DFT results

r²SCAN+rVV10 run on InCdPSe (space group Pmn2_1) finished: shear modulus = 22 GPa, Young's modulus = 60 GPa
r²SCAN+rVV10 run on AuSc3O (space group I4/mcm) finished: shear modulus = 74 GPa, Young's modulus = 186 GPa